- the gas-phase reaction Al(CH3O)(CH3)2 → Al(CH3O)(CH3) + CH3: PBE0-D3(BJ) (remark: not checked against measurements) ΔH_298K of reaction 332.0 kJ/mol, molar reaction entropy at 298 K, 1 bar 148 J/(mol K)
- the gas-phase protolysis TaF5 + N2H4 → Ta(NH2NH)F4 + HF: PBE0-D3(BJ)//ωB97X-D3(BJ) (remark: the same calculation in ωB97M-V missed its lab check on transition metals' reaction enthalpies) 298 K reaction enthalpy 23.2 kJ/mol